First-principles data

PBE gives rubidium tetrafluoroborate [P4/mbm] a formation energy of -2.39 eV per atom. Experiment gives RbBF4 (Pnma) a formation enthalpy of -1880 kJ/mol.

MS2 predicts that manganese orthosilicate [Fd-3m] (remark: not the ground state; doubtful: it includes the strain energy of another functional's geometry) has a formation energy of -2.13 eV per atom. Experiment gives Mn2SiO4 (Pnma) a formation enthalpy of -1730.5 kJ/mol (298 K).

PBEsol gives Cr2N5Nb3 [C2/m] (remark: doubtful: it includes the strain energy of another functional's geometry) a formation energy of -1.00 eV per atom.

LDA predicts that LiNa5S6 [Amm2] (remark: doubtful: it includes the strain energy of another functional's geometry) has a formation energy of -0.93 eV per atom.

PBEsol predicts that CoMoNiSi6 [I4mm] has a formation energy of -0.39 eV per atom.

PBE predicts that cesium hexafluorogermanate [Fm-3m] has a formation energy of -2.77 eV per atom.

r²SCAN predicts that AlInP2 [P4/mmm] has a formation energy of -0.16 eV per atom.

rev-vdW-DF2 gives D022 tantalum trialuminide [I4/mmm] (remark: doubtful: it includes the strain energy of another functional's geometry) a formation energy of -0.32 eV per atom. In the lab, TaAl3 (I4/mmm) shows a formation enthalpy of -95.3 kJ/mol (298 K, Knudsen effusion mass spectrometry).